First-principles data

bare TiN(100) surface, reaction C2H5S* + H2 → C2H6S + H* at a full inhibitor layer of diethyl sulfide (bound by Et2S → C2H5S* + C2H5*; 2.2 per nm²), 1.78 nm² cell
functional: RPBE//r2SCAN+rVV10
remark: r2SCAN+rVV10 missed its lab check on layers' densities and losses
activation barrier (from the adsorbed state): 0.37 eV
transition-state energy (relative to the separated reactants): 0.71 eV
reaction energy (from the separated reactants to the adsorbed products): 0.84 eV
reaction energy (from the separated reactants to the separated products): 0.72 eV
desorption energy of the gaseous product: -0.12 eV

clean (0001) facet of Ru, reaction Ru(EtCp)2 → C14H17Ru* + H* (by C-H scission; Ru(EtCp)2 = bis(ethylcyclopentadienyl)ruthenium) at a full inhibitor layer of butylsilane (bound by SiH3(nBu) → SiC4H10* + H2; 6.3 per nm²), 1.57 nm² cell, gas at 10 Pa
functional: transition-state theory on r2SCAN+rVV10
remark: not checked against measurements; a surface atom is drawn up, over an unknown barrier; from a constrained structure, not a true saddle; the final products' energy is unknown; the reference layer relaxed to a lower form; with estimated vibrations
log10 of the net rate per site in s⁻¹, ignoring competing reactions (150 °C): -71.0
log10 of the net rate per site in s⁻¹, ignoring competing reactions (250 °C): -57.8
log10 of the net rate per site in s⁻¹, ignoring competing reactions (350 °C): -48.7

a-Si₃N₄ surface bearing 4.3 NH₂ groups and 4.3 NH groups per nm², reaction N-H* + Ru(EtCp)2 → N-Ru(EtCp)* + EtCpH (Ru(EtCp)2 = bis(ethylcyclopentadienyl)ruthenium) at a full inhibitor layer of phenol (bound by phenol → C6H5O* + H*; 1.7 per nm²), less one molecule per cell,, 1.16 nm² cell
functional: r2SCAN+rVV10
remark: an unconfirmed saddle; one patch of a glass that a learned potential made; the slab has a lower form
Bader charge of the reacting N atom at the transition state: -1.58 e
Bader charge of the reacting H atom at the transition state: 0.29 e
Bader charge of the reacting Ru atom at the transition state: 0.79 e
Bader charge of the reacting C atom at the transition state: -0.14 e

bare Mo(110), reaction C4H9S* → C4H9* + S* at a full inhibitor layer of butanethiol (bound by BuSH → C4H9S* + ½ H2; 5.9 per nm²), 1.54 nm² cell
functional: transition-state theory on r2SCAN+rVV10
remark: this method missed its lab check on layers' densities and losses; a structure isn't fully relaxed; the products may lie far above their lowest places; with estimated vibrations
log10 of the reverse rate constant in s⁻¹ (250 °C): 2.4

a-HfO₂ slab with 6.7 surface OH per nm², reaction Si3H8 → SiH(SiH3)2* + H*, 1.19 nm² cell, gas at 10 Pa
functional: transition-state theory on r2SCAN+rVV10
remark: this method missed its lab check on sticking probabilities; one patch of a glass that a learned potential made; with estimated vibrations
log10 of the prefactor of the reaction from the adsorbed state in s⁻¹ (250 °C): 11.0
log10 of the rate constant of the reaction from the adsorbed state in s⁻¹ (250 °C): 1.5

bare W(110), reaction Hf(NMe2)4 → Hf(NMe2)3* + NMe2* (Hf(NMe2)4 = tetrakis(dimethylamido)hafnium) at a full inhibitor layer of imidazole (bound by imidazole → C3H3N2* + ½ H2; 6.1 per nm²), 1.48 nm² cell
functional: r2SCAN+rVV10
remark: not checked against measurements; from a constrained structure, not a true saddle
transition-state energy (relative to the separated reactants): 4.73 eV
activation barrier (from the adsorbed state): 5.47 eV
shift of the transition-state energy by the inhibitor (inhibited less uninhibited surface, each at its best site): 8.31 eV

(101) face of α-cristobalite (SiO₂) bearing 4.9 OCH₃ groups per square nanometer, reaction C-H* + RuO4 → C-(RuO4·H)*, 1.63 nm² cell
functional: HSE06-D3(BJ)//r2SCAN+rVV10
remark: not checked against measurements
reaction energy (from the separated reactants to the adsorbed products, with the surface annealed): -2.45 eV

Cu2O(100) with 5.6 bridging OH per nm² (a model of copper's native oxide), carrying the product of O-H* + Ru(acac)2(CO)2 → O-Ru(acac)(CO)2* + Hacac, H2 adsorbed, 1.43 nm² cell
functional: r2SCAN+rVV10
remark: the precursor's own reaction is doubtful; the reference surface relaxed to a lower form
shortest distance from the molecule's H to the surface's Ru: 1.74 Å
elongation of the molecule's most stretched H-H bond on adsorption: 14 %
net Bader charge of the adsorbed molecule: 0.04 e

GaN(0001), with OH on three in four of the top Ga atoms and H2O on the rest, reaction O-H* + Ru(EtCp)2 → O-Ru(EtCp)* + EtCpH (Ru(EtCp)2 = bis(ethylcyclopentadienyl)ruthenium), 1.05 nm² cell
functional: HSE06-D3(BJ)//r2SCAN+rVV10
remark: r2SCAN+rVV10 missed its lab check on barriers; a lower path may exist; the polar slab has an unscreened field; the slab has a lower form
activation barrier (from the adsorbed state): 2.63 eV
transition-state energy (relative to the separated reactants): 1.78 eV

clean (111) facet of Cu, HfCl4 adsorbed on a full inhibitor layer of FC6H4NH2 (bound by FC6H4NH2 → C6H5NF* + ½ H2; 5.4 per nm²), 1.48 nm² cell
functional: r2SCAN+rVV10
shortest distance from the molecule's Hf to an inhibitor's F: 2.57 Å
height of the precursor's Hf above the undisturbed layer's top heavy atom: 2.3 Å
net Bader charge of the adsorbed molecule: 0.03 e

W native oxide, modeled as a-WO₃ with 4.1 OH/nm², reaction C5H13O3Si* + H2O → C5H14O3Si + OH* at a full inhibitor layer of trimethoxy(propyl)silane (bound by Si(nPr)(OMe)3 + H* → SiC5H13O2* + CH4O; 2.0 per nm²), 1.46 nm² cell
functional: r2SCAN+rVV10
remark: this method missed its lab check on layers' densities and losses; one patch of a glass that a learned potential made
reaction energy (from the separated reactants to the adsorbed products): -0.18 eV
reaction energy (from the separated reactants to the separated products): 0.96 eV
desorption energy of the gaseous product: 1.13 eV

clean (111) facet of Pt, reaction [C2H3O2]* + MoO2Cl2 → Cl* + [C2H3O2]MoO2Cl* at a full inhibitor layer of acetic acid (bound by AcOH → C2H3O2* + ½ H2; 7.2 per nm²), 1.67 nm² cell
functional: r2SCAN+rVV10
Bader charge of the reacting Pt atom at the transition state: 0.03 e
Bader charge of the reacting O atom at the transition state: -1.17 e
Bader charge of the reacting Mo atom at the transition state: 2.50 e
Bader charge of the reacting Cl atom at the transition state: -0.49 e